beta-Si3N4 (initialized in the P63/m phase) was studied in CHGNet 0.3.0 (machine-learned potential), where its relative total energy (I-43d phase taken as zero) equals -79.01 meV per atom.